DFT results

Compound & Symmetry & Case & Method & Wavenumber of the lowest-lying optical phonon at the Brillouin zone centre (negative if imaginary) [cm^-1] \\
\hline
Ag2Na & Fd-3m & at a pressure of 2.5 GPa & PET-OMat-S (machine-learned potential) & 57.67 \\
PdTe2 & P-3m1 & - & DFT (PBE) & 77.45 \\